| Formula | Space group | System | Theory | (V − V0)/V0 [%] |
|---|---|---|---|---|
| Ba2Sc2O5 | P4/mmm, no. 123 | at 9 GPa | HSE06 | -6.627 |
| Y2ZrN3 | P-3m1, no. 164 | at 4 GPa | r2SCAN | -1.915 |
| GeSi7C2 | R3m, no. 160 | at 6 GPa | r2SCAN | -4.985 |